Calculated properties

MS-PBEl run on chalcopyrite magnesium silicon diphosphide, uniaxial strain ∥ [100]: +3% finished: ΔE vs. the undeformed cell = 4.832 meV/atom, uniaxial stress σ (positive in tension) = 2.523 GPa
r²SCAN run on CsBaN3O6 [R3, no. 146] finished: effective mass of electrons = 5.85 mₑ
r²SCAN run on VNbC2 [R-3m, no. 166] finished: crystallographic density D_x = 6.891 g/cc, ⟨d_NN⟩ = 2.142 angstrom, lattice parameter a = 3.069 angstrom, c lattice constant = 14.87 angstrom, average nearest-neighbor distance at the 6-coordinate V site = 2.121 angstrom
optB88-vdW run on Ta7Mo [P4/mmm] finished: computed band-gap energy = 0.00 eV
GGA-PBEsol run on Nb3VC2N2 [Pmm2, no. 25] finished: DOS within ~0.2 eV of E_F = 0.465 states/eV per atom, Voigt–Reuss–Hill shear modulus = 182.2 GPa, Young's modulus (Voigt–Reuss–Hill average) = 456.6 GPa, VRH Poisson's ratio = 0.253, longitudinal sound speed in the polycrystalline material = 8.477 km s⁻¹, aggregate shear-wave velocity V_S = 4.874 km s⁻¹
MACE-MPA-0 (machine-learned potential) run on HgZnO2 [R3m] (remark: without LO-TO splitting) finished: top zone-centre optical mode = 537 cm⁻¹
r²SCAN run on BaSrBiF [P4/nmm, no. 129], constrained to the BaCaBiF lattice finished: ⟨d_NN⟩ = 2.989 angstrom, average nearest-neighbor distance at the 8-coordinate Sr site = 3.404 angstrom
optB88-vdW run on ZrTaRh2 [P4/mmm, no. 123] finished: ΔH_f = -0.59 eV/atom
r2SCAN0 run on BeHg4S4Se [R3m] finished: computed band-gap energy = 1.25 eV
GGA-PBEsol run on ScNbO4 [I41/a] finished: directional harmonic mean hole mass ⟨1/m_h*⟩⁻¹ = 1.695 mₑ
GGA-PBEsol run on Cu3C [R-3c, no. 167] finished: DOS within ~0.4 eV of E_F = 0.494 states/eV per atom, single-crystal elastic constant C11 = 144.7 GPa, single-crystal elastic constant C12 = 130.0 GPa, single-crystal elastic constant C13 = 118.2 GPa, single-crystal elastic constant C33 = 158.2 GPa, single-crystal elastic constant C44 = 22.36 GPa
r²SCAN run on GaPbO3 [P-31m, no. 162], constrained to the AlPbO3 lattice finished: ⟨d_NN⟩ = 1.969 angstrom, average nearest-neighbor distance at the 6-coordinate Ga site = 1.945 angstrom